fluorite-type PtAl2 [Fm-3m], Cr substituting for Al, 1 in 16
functional: r2SCAN+rVV10
substitution energy: 1.51 eV

RaS2 [C2/c], O(S), 1 in 16
functional: GAM
remark: doubtful: it includes the strain energy of another functional's geometry
substitution energy: -0.37 eV

Ba2Bi [I4/mmm], As(Bi), 1 in 10
functional: r2SCAN+SOC
remark: doubtful: it includes the strain energy of another functional's geometry
substitution energy: -0.12 eV

Y4RhAl [F-43m], Au(Rh), 1 in 4
functional: r²SCAN
substitution energy: 0.22 eV

chalcopyrite copper gallium sulfide [I-42d], Sc(Cu), 1 in 10
functional: N12
remark: doubtful: it includes the strain energy of another functional's geometry
substitution energy: 0.59 eV

Mo4S4Se3Te [P1], I substituting for S (site 1 of 4), 1 in 8
functional: HSE06+D3(BJ)
remark: doubtful: the cell isn't fully relaxed
substitution energy: 1.88 eV

ordered GaP0.5Sb0.5 [I-42d], S(P), 1 in 10
functional: rev-vdW-DF2
remark: doubtful: it includes the strain energy of another functional's geometry
substitution energy: 0.21 eV

In2GaBAs4 [Pmm2], S(As) (next to 2 B), 1 in 16
functional: MACE-MPA-0 (machine-learned potential)
substitution energy: -0.93 eV

V5W2Cr [I4/mmm], Mo substituting for Cr, 1 in 4
functional: OFR2
remark: doubtful: it includes the strain energy of another functional's geometry
substitution energy: -0.28 eV

L12 VIr3, In(Ir), 1 in 24
functional: GGA-PBEsol
substitution energy: 1.50 eV

D022 niobium trialuminide, Ag(Al) (site 1 of 2), 1 in 27
functional: rMS-RPBEl
remark: doubtful: it includes the strain energy of another functional's geometry
substitution energy: 1.31 eV

Sr4PSe2 [Cmcm], Te substituting for P, 1 in 6
functional: HSE
substitution energy: -0.64 eV

CuCdGaS3 [Cm], P substituting for S (next to 2 Cd, 1 Cu and 1 Ga), 1 in 18
functional: vdW-DF3-opt1
remark: doubtful: it includes the strain energy of another functional's geometry
substitution energy: 1.64 eV

copper germanium sulfide (Cu2GeS3) [Imm2], Br(S) (next to 2 Cu and 2 Ge), 1 in 15
functional: r²SCAN
substitution energy: 0.99 eV

Ba2Pd3AgIn4 [C222], Tl(In) (site 2 of 3), 1 in 12
functional: GGA-PBEsol
substitution energy: 0.40 eV

magnesium heptaboride (MgB7) [C2/m], Cd(B) (site 2 of 5), 1 in 56
functional: r2SCAN+SOC
substitution energy: 6.67 eV

PdGeS3 [C2/m], Ga(Ge), 1 in 6
functional: r2SCAN+rVV10
substitution energy: 0.00 eV

La4P3F [Cmmm], Se(P) (site 2 of 2), 1 in 12
functional: HSE
remark: doubtful: the cells may differ in a second way, such as a distortion that only some of them made, so their differences needn't come from the stated change
substitution energy: -0.98 eV

H4Pb2CuO4Cl2 [P4mm], Se substituting for Cl (1-fold site), 1 in 4
functional: HSE
substitution energy: 2.80 eV

ZrO2 [P42/nmc], Re substituting for Zr, 1 in 16
functional: LDA
remark: doubtful: it includes the strain energy of another functional's geometry
substitution energy: 8.30 eV

LaNi2Al5 [Immm], Zn(Ni), 1 in 8
functional: HSE
substitution energy: 1.56 eV

Hf2Ni12P7 [P-6], Ti(Hf) (15-fold site), 1 in 4
functional: r2SCAN+SOC
substitution energy: 0.37 eV

HfZr3C2N2 [Pmm2], Ti substituting for Zr (site 3 of 3), 1 in 12
functional: GGA-PBEsol
substitution energy: 0.37 eV

In6Al2P5Sb3 [Pm], Ga(In) (site 5 of 6), 1 in 12
functional: r²SCAN
substitution energy: 0.19 eV